- Ca and Hf co-doped wurtzite AlN (8.33% and 8.33% of cation sites, respectively), (0001) film at +2% biaxial strain, one quasi-random Al40Ca4Hf4N48 cell, uniform polarization reversal through the layered hexagonal structure: r2SCAN+rVV10 average volume per cation in the transition-state structure 20.50 Å³, transition-state c/a ratio 1.358, calculated band gap (at the transition state) 2.20 eV
- rutile GeO2 (P42/mnm), Mn substitutional on Ge, charge 0, spin 3/2, about D2h symmetry, nucleus: Mn with 6 O at 1.88 to 1.91 Å, part of the defect and with the most spin: PBEsol on HSE06 geometries net unpaired spin inside the atomic Voronoi polyhedron 2.668 electrons
- W(001)/orthorhombic Hf0.5Zr0.5O2/W(001) stack with 6.0 extra O atoms per nm², O atom (bonded to 2 Hf at 2.12 to 2.23 Å and 2 Zr at 2.20 to 2.33 Å; 3.2 Å from the defect's centre; 4.0 Å into the orthorhombic Hf0.5Zr0.5O2 from the electrode's outer plane that the polarization points towards) at interstitial O (1.9 Å into the orthorhombic Hf0.5Zr0.5O2 from the electrode's outer plane that the polarization points towards) in a stack: r2SCAN ΔSCF (remark: atoms' shifts narrowly missed their lab check; one small model of the interface; the stack has a lower, rebuilt form; includes a wider rearrangement of the stack) change in the same atom's O 1s binding energy on introducing the defect -0.53 eV
- tetragonal SrTiO3, Ir substitutional on Ti, net spin 2 μB at charge +1 and 1 μB at charge 0: r2SCAN (remark: the carrier changes its orbital on the way; depends on the cell's size; may include a distortion of the host itself; from an extrapolated curve; such barriers missed their lab check, and real ones can be far lower) electron capture barrier Eb (classical, CCD, initial charge state q = +1) 0.07 eV, Eb,p (classical, CC diagram, q = 0 before capture) 0.05 eV
- N2H4* → NH2NH* + H* on Ru(0001) precovered with 11.8 F/nm², 1.02 nm² cell: optB88-vdW//rev-vdW-DF2 (remark: not checked against measurements) reaction energy at infinite separation of the adsorbed species 1.16 eV
- O_i defect in amorphous Ga-Zn oxide, cation ratio Ga:Zn = 5:1, mean over sites, Fermi level at the conduction band minimum, against ½O2: HISS (remark: a learned potential made the glass; not checked against measurements, and a related check on crystals missed) defect formation energy, q = 0 1.13 eV, defect formation energy, q = -2 -3.11 eV
- a-InGaO (In:Ga = 1:1), O atom (bonded to 1 In and 2 Ga; 2.83 Å from the defect) at an O vacancy holding two H (charge +2; as one H on metal and a hydroxyl; the missing O was bonded to 2 In and 2 Ga; nearest metals Ga at 2.0 Å, In at 2.3 Å, Ga at 2.3 Å, In at 3.0 Å and In at 3.3 Å): HSE06 on r2SCAN geometries (remark: such values missed their lab check; a learned potential made the glass) ¹⁷O C_Q 4.93 MHz
- otherwise clean InN(10-10) surface, reaction GeH4(g) + NH2* → NH(GeH3)* + H2(g) (exchange with a surface group; the two bonds swap partners) at a surface In atom, a neighbouring N bears H, 1.61 nm² cell: HSE06-D3(BJ)//r2SCAN+rVV10 (remark: not checked against measurements; the surface rearranged as it relaxed) Ea from an intermediate 1.13 eV, ΔETS with reactants at infinite separation as reference 0.16 eV, backward barrier from an intermediate 0.98 eV
- Si dangling bond back-bonded to one Ge, one O and one Si near the interface of HfO2/SiO2 on Si0.5Ge0.5(001) pseudomorphically strained to Si, 0.4 Å into the Si0.5Ge0.5 from interface 4, the lower (001) face of Si0.5Ge0.5 against SiO2, total charge 0, reaction: Si-H + H′2 → Si-H′ + HH′: r2SCAN (remark: one path at one site in one model; the same calculation in HSE06 missed its lab check) initial-state energy EIS referenced to the isolated neutral passivated dangling bond and H2(g) -0.17 eV, energy of the transition state with respect to a lone neutral passivated site and a free H2 molecule 2.15 eV
- intermediate in the aqueous oxidation of the Si-Si bond of SiH(NH2)2-SiH3 (a cluster model of silicon-rich nitride) by peracetic acid, 3 further explicit waters, etchant at 1 mol/L, multistep oxidation; at this point: adduct: B3LYP-D4/C-PCM internuclear distance of the scissile Si–Si bond to the leaving group 2.356 Å, length of the new Si-O bond 1.851 Å, angle of the new bond relative to the bond to the leaving group 96 degrees
- gaseous Ru(allyl)Cl(CO), name: (allyl)(carbonyl)chlororuthenium: G0W0@ωB97X-D3(BJ)//ωB97X-D3(BJ) (remark: not checked against measurements) electron binding energy of occupied level 13, numbered downward from the highest with degenerate levels taken together 15.8 eV, electron binding energy of occupied level 14, numbered downward from the highest with degenerate levels taken together 15.9 eV, electron binding energy of occupied level 15, numbered downward from the highest with degenerate levels taken together 17.4 eV, electron binding energy of occupied level 16, numbered downward from the highest with degenerate levels taken together 18.9 eV, electron binding energy of occupied level 17, numbered downward from the highest with degenerate levels taken together 19.8 eV, electron binding energy of occupied level 18, numbered downward from the highest with degenerate levels taken together 22.7 eV
- an intermediate of the gas-phase ligand exchange MoOF4 + Al(N(CH3)2)3 → MoO(N(CH3)2)F3 + Al(N(CH3)2)2F, singlet, with both the old and the new bonds: ωB97X-D3(BJ) Al-F bond distance (bond that forms during the reaction) 1.77 Å, Al-F MBO (bond formed on reaction) 0.68
- W2C (P-31m), Pd dissolved, rich limits set by the pure elements or spontaneous vacancies, ignoring other compounds: RPBE on r2SCAN geometries (remark: not checked against measurements) W-rich equilibrium activation enthalpy of interstitial diffusion, with its most stable site as the zero of energy 4.81 eV, C-rich equilibrium activation enthalpy of interstitial diffusion, with its most stable site as the zero of energy 4.86 eV
- polar orthorhombic (Pca21) HfO2 with Sc on 6.25% of the cation sites and H on 3.12% of the anion sites, stress-free, one quasi-random Hf30Sc2O62H2 cell: HSE06 (remark: not checked against measurements) a-axis length 5.235 Å, lattice constant b 5.031 Å, c lattice parameter 5.064 Å
- reaction CoCp(CO)2* → Co(cyclo[CCHCHCHCH])(CO)2* + H* on Co/Si-terminated CoSi(100) precovered with 1.9 (Cp) per nm², 1.56 nm² cell: harmonic transition-state theory on r2SCAN+rVV10//rev-vdW-DF2 (remark: the same calculation in rev-vdW-DF2 missed its lab check on clean surfaces' barriers; the slab's lower magnetic state isn't used; may be too fast, as any rise to the separated fragments isn't counted) decadic logarithm of the reactive sticking coefficient at 300 °C in the absence of blocking by the layer 0.0
- alpha-Al2O3 (R-3c), interstitial Ir, charge -2, spin 1/2, about C1 symmetry, nucleus: Ir with 4 Al at 2.21 to 2.53 Å and 4 O at 2.28 to 2.51 Å, part of the defect and with the most spin: HSE06 (remark: transition-metal guests' couplings missed their lab check; a lower, rearranged state exists; much of the isotropic part may be the PAW potential's error; the PAW potential made test molecules' isotropic parts too large; the orbital term is left out, and may be large; the isotropic part lacks core polarization; in a test radical the isotropic part was over 25% off the all-electron value) ¹⁹³Ir isotropic hyperfine coupling constant A_iso 533 MHz